Within DFT-PBE, a sheet of HfSnS2Se2 (P2/m) (1 layer) is found to have a WF of 6.00 eV. Within WC, the (001) surface of tetragonal ordered In0.5Ga0.5Bi (P-4m2) (19.2 Å film) is found to have a WF of 4.15 eV.